La2O2(SeO4) in C2/c, No. 15 was studied in r2SCAN meta-GGA, where its modulus of elasticity in shear equals 41.1 GPa, its modulus of elasticity equals 110 GPa, its Poisson's ratio equals 0.33, its crystallographic density Dx equals 5.81 g/cm³, its hydrostatic bulk modulus equals 109 GPa and its universal elastic anisotropy (AU) equals 0.68.
Ta2PtC in R-3m, No. 166 was studied in r2SCAN meta-GGA, where its modulus of elasticity in shear equals 82.7 GPa, its modulus of elasticity equals 225 GPa, its Poisson's ratio equals 0.36, its crystallographic density Dx equals 16.7 g/cm³, its hydrostatic bulk modulus equals 267 GPa and its universal elastic anisotropy (AU) equals 2.1.
Within r2SCAN meta-GGA, V3Te2Se2 in C2/m, No. 12 is found to have a modulus of elasticity in shear of 43.1 GPa, a modulus of elasticity of 104 GPa, a Poisson's ratio of 0.21, a crystallographic density Dx of 6.07 g/cm³, a hydrostatic bulk modulus of 58.3 GPa and a universal elastic anisotropy (AU) of 0.27.
Within r2SCAN meta-GGA, Nb2Co2Pt in P4/mbm is found to have a modulus of elasticity in shear of 108 GPa, a modulus of elasticity of 279 GPa, a Poisson's ratio of 0.29, a crystallographic density Dx of 11.7 g/cm³, a hydrostatic bulk modulus of 224 GPa and a universal elastic anisotropy (AU) of 0.18.
ScAlB3 in Cmcm, No. 63 was studied in r2SCAN meta-GGA, where its modulus of elasticity in shear equals 186 GPa, its modulus of elasticity equals 421 GPa, its Poisson's ratio equals 0.13, its crystallographic density Dx equals 3.50 g/cm³, its hydrostatic bulk modulus equals 187 GPa and its universal elastic anisotropy (AU) equals 0.18.
Within r2SCAN meta-GGA, NbReSi in P-62m, No. 189 is found to have a modulus of elasticity in shear of 133 GPa, a modulus of elasticity of 341 GPa, a Poisson's ratio of 0.28, a crystallographic density Dx of 11.5 g/cm³, a hydrostatic bulk modulus of 260 GPa and a universal elastic anisotropy (AU) of 0.32.
Within r2SCAN meta-GGA, HfZrIr6 in P4/mmm, No. 123 is found to have a modulus of elasticity in shear of 169 GPa, a modulus of elasticity of 425 GPa, a Poisson's ratio of 0.26, a crystallographic density Dx of 19.2 g/cm³, a hydrostatic bulk modulus of 296 GPa and a universal elastic anisotropy (AU) of 0.53.
Within r2SCAN meta-GGA, La3NiAl3Ge2 in P-62m, No. 189 is found to have a modulus of elasticity in shear of 35.4 GPa, a modulus of elasticity of 91.6 GPa, a Poisson's ratio of 0.29, a crystallographic density Dx of 5.81 g/cm³, a hydrostatic bulk modulus of 72.5 GPa and a universal elastic anisotropy (AU) of 2.7.